DFT results

AgCS₃ in R3̄c was studied in PBEsol, where its density of states N(E) averaged over approximately EF ± 0.2 eV equals 0.404 states/eV per atom.
the Y-Pt-In compound Y₂Pt₂In in P4/mbm (+3% isotropic strain within the (001) plane) was studied in r2SCAN, where its out-of-plane strain normal to (001) equals -2.724 %.
Within HSE06+D3, In2Te3 in Cmc21 (+1% biaxial strain in the (001) plane) is found to have a d_max from Te to its first coordination shell of 3.081 Å.
the Y-Zr-Pt compound YZrPt₂ in P4/mmm was studied in MS2, where its density of states N(E) averaged over approximately EF ± 0.2 eV equals 0.850 states/eV per atom and its Fermi-surface average of vF equals 4.402 10⁵ m/s.
Y₄SeS₂ in R3̄m was studied in rVV10, where its C33 equals 117.6 GPa, its C44 equals 43.96 GPa and its Poisson's ratio (Voigt–Reuss–Hill average) equals 0.278.
Within PET-OMat-S (machine-learned potential), SrCaPd2Al6 in Amm2 is found to have a VRH shear modulus G of 28.24 GPa, an isotropic Young's modulus in the Voigt–Reuss–Hill (VRH) scheme of 74.66 GPa, a Poisson's ratio (Voigt–Reuss–Hill average) of 0.322, a polycrystalline longitudinal elastic wave velocity vl of 5.149 km s⁻¹, a polycrystalline shear wave velocity of 2.639 km s⁻¹ and a Debye temperature from elastic constants of 321.2 K.
the manganese beryllium zinc sulfide MnBeZn₂S₄ in I4̄2m was studied in HSE06, where its maximum site-projected spin moment equals 4.456 Bohr magnetons and its median photon energy of the optical transitions equals 8.064 eV.
Within r2SCAN, the V-Pt compound V₂Pt₃ in Immm (under 4.5 GPa) is found to have a d_max from Pt to its first coordination shell of 2.781 Å and a ΔV/V0 of -1.645 %.
Within r2SCAN, the Rh-Pt-Cu-Ni compound RhPt₂Cu₄Ni in I4/mmm (-1% isotropic strain within the (001) plane) is found to have a unit-cell edge length a of 5.261 Å, a lattice constant c of 7.325 Å, a ρ_calc of 13.20 g/cm3, a mean nearest-neighbour (NN) spacing of 2.610 Å, a minimum first-shell distance around Cu of 2.610 Å and a d_max from Cu to its first coordination shell of 2.630 Å.
RbTaP2O8 in C2/m (+1.5% uniaxial strain along [001], other dimensions held) was studied in DD-RSH-CAM, where its computed minimum direct band gap equals 7.432 eV.
Within SOGGA, ScFeSb in P63mc (spins ferromagnetic) is found to have a ΔEf of -0.50 eV atom⁻¹.
Within MS-B86bl, the Co-Al compound Co₂Al₃ in P6₃/mmc (under 6 GPa) is found to have a V/N of 13.9 Å^3/atom.
Within PET-OMAD-S (machine-learned potential), PdO2F in C2221 (+3% biaxial strain in the (010) plane, other dimensions held) is found to have a strain energy of 9.090 meV per atom and an avg. in-plane stress (+ = tension) of 3.432 GPa.
the Ru-Ti-Ni-Al compound Ru₂TiNiAl₄ in P4mm was studied in PBEsol, where its ΔEf equals -0.59 eV atom⁻¹.
Within PET-MAD-S 1.6 (machine-learned potential), the Sc-W-Mo compound ScWMo₄ in C2/m (uniaxial ε_[001] = +2%, ε⊥ = 0) is found to have a strain energy of 5.961 meV per atom and a uniaxial stress σ (positive in tension) of 5.785 GPa.
COS in R3m (under 2 GPa) was studied in LDA, where its softest optical mode frequency at q = 0 (negative if unstable) equals 151.2 cm-1.
Within Hartree-Fock, GeS₂ in P2₁/c is found to have a computed minimum direct band gap of 10.02 eV.
CdTiGa2 in P4/mmm was studied in PBEsol+DMFT, where its max. long-lived d moment (PM state) equals 0.137 Bohr magnetons, its maximum equal-time d-shell moment equals 1.680 Bohr magnetons and its mass enhancement m*/m equals 1.149.
Within PBEsol, Li₂C₂N₂SeS in Pm is found to have a mean distance between the Li site and its first-shell neighbors of 1.919 Å.
Within WC, wurtzite AlN (strained +3.38% in shear between [112̄0] and [11̄00]) is found to have a computed energy gap of 4.18 eV. When unstrained AlN (P63mc) is measured, the band gap is 6.1 eV (direct).
CuFeCoSnGe in Pmma (spiral order, spins rotating in 90° steps) was studied in PBEsol, where its mean nearest-neighbour (NN) spacing equals 2.465 Å.
Within r2SCAN+rVV10, WSbBi in I4/mmm (uniaxial ε_[001] = +1.6%, ε⊥ = 0) is found to have a density of states N(E) averaged over approximately EF ± 0.2 eV of 0.396 states/eV per atom, a strain energy of 0.953 meV per atom and a uniaxial stress σ (positive in tension) of 0.916 GPa.
Within PBEsol+D3(BJ), RbAuTeSe₂ in C2/c is found to have a computed minimum direct band gap of 0.844 eV.
Within r2SCAN, the Ti-Mo-Rh compound Ti₄MoRh₃ in P4/mmm is found to have a ΔEf of -0.69 eV atom⁻¹.